monoclinic Zn2CdCa3N2As2 (Pm, monoclinic) by DFT-PBEsol (remark: doubtful: the cell and its end members may not have kept one structure) => enthalpy of mixing ΔH_mix from the P21/m end members Ca2ZnNAs and Cd2ZnNAs -30.58 meV atom⁻¹
W3Mo13 (Amm2), neutral Mo vacancy (site 3 of 7), 32-atom cell by r2SCAN+SOC (remark: doubtful) => density of states within about 0.4 eV of the Fermi energy 0.546 states/eV per atom
rhombohedral Pb7Se6Te (R-3m, rhombohedral), neutral V(Pb) center (site 3 of 4), 42-atom cell by DFT-r2SCAN => calculated maximum gap around the Fermi energy 0.917 eV, calculated E_gap (HOMO-LUMO) 0.000 eV
tetragonal GaFe8 (I4/mmm, tetragonal) by PBEsol+DMFT => largest local d moment surviving at long times in the paramagnet 2.045 Bohr magnetons, maximum instantaneous local moment of a d shell 2.482 Bohr magnetons
(100)-oriented tetragonal Co3W surface (I4/mmm, tetragonal), 5.3 Å film by DFT-PBEsol => net magnetic moment μ 0.5 μB per atom
(010)-oriented orthorhombic MgBaSi surface (Pnma, orthorhombic), 11.9 Å film by DFT-PBEsol (remark: doubtful: the gap is so narrow that the bands may be crossed or inverted) => calculated lowest direct bandgap 0.120 eV
monoclinic Sc4NS (C2/m, monoclinic), Br(S) center, 1 in 6 by MACE-MPA-0 (machine-learned potential) => substitution energy 2.5 eV
trigonal Al5GaP2As4 (P3m1, trigonal), neutral Ga(Al) center (site 4 of 5), 48-atom cell, from the pure elements by DFT (LDA) (remark: doubtful: it includes the strain energy of another functional's geometry) => energy of formation 0.4 eV
(110)-oriented tetragonal Al2CuCo2 surface (I4/mmm, tetragonal), 6.0 Å film by MACE-MPA-0 (machine-learned potential) => surface energy 1.5 J m⁻²
NaH3O2 (Pbca), sheet, 2 layers by r2SCAN+D3(BJ)-ATM => ionization energy 5.8 eV
(010)-oriented orthorhombic Fe5As surface (Cmmm, orthorhombic), 17.8 Å film by DFT (LDA) => calculated bandgap energy 0.0 eV
tetragonal InAgAuPd (I-4m2, tetragonal) by DFT-PBEsol => bulk modulus B0 142 GPa
NbSn4S8Se2 (P-3m1), Pb substituting for Sn (next to 3 S and 3 Se), 1 in 16 by PET-OMat-S (machine-learned potential) (remark: doubtful: it includes the strain energy of another functional's geometry) => substitution energy 1.2 eV
orthorhombic PtSi, Cd(Si) center, 1 in 16 by DFT-r2SCAN => a-axis lattice constant 5.657 Å, b-axis lattice constant 3.594 Å, unit-cell edge length c 6.011 Å, average of the 8 shortest interatomic distances from the doping site 2.756 Å, relative change in volume per atom 1.376 %
trigonal Cu2Mg2Ca3P4 (P-3m1, trigonal), neutral Cu(P) center (7-fold site), 33-atom cell by MN12-SX => calculated maximum gap around the Fermi energy 0.402 eV, calculated E_gap (HOMO-LUMO) 0.402 eV
rhombohedral Rb4CsI5 (R-3m, rhombohedral) by DFT-HSE06 => calculated bandgap energy 4.8 eV
(001)-oriented tetragonal Au2Ta3 surface (I4/mmm, tetragonal), 15.2 Å film by PET-MAD-S 1.6 (machine-learned potential) => surface energy 1.5 J m⁻²
orthorhombic NbTi2Si6 (C222, orthorhombic), neutral Nb(Si) center (10-fold site), 36-atom cell by DFT-r2SCAN => density of states within about 0.4 eV of the Fermi energy 0.355 states/eV per atom
(110)-oriented tetragonal VTiO4 surface (I4_1md, tetragonal), 11.4 Å film by r2SCAN+D3(BJ) => EA 5.6 eV
tetragonal AlCoGe (P4/nmm, tetragonal), Pb(Ge) center, 1 in 8 by DFT (LDA) => density of states within about 0.4 eV of the Fermi energy 0.542 states/eV per atom, spin polarization P close to the Fermi level 3.10 %, total spin magnetic moment of the cell 3.043 Bohr magnetons, maximum local spin moment 0.401 Bohr magnetons
Na2AcBiSe4 (P2/m), Ba substituting for Ac, 1 in 4 by DFT-HSE06 => calculated maximum gap around the Fermi energy 1.921 eV, calculated E_gap (HOMO-LUMO) 0.000 eV
triclinic Zr3Y4O12 (P-1, triclinic), P(O) center (site 1 of 6), 1 in 24 by MACE-MPA-0 (machine-learned potential) => substitution energy 6.8 eV
(010)-oriented orthorhombic Sc2Se3 surface (Fddd, orthorhombic), 5.4 Å film by DFT-HSE06 => ionization energy 6.1 eV
orthorhombic BiY3O4Se2 (Amm2, orthorhombic) by SG4 => volume 17 Å^3/atom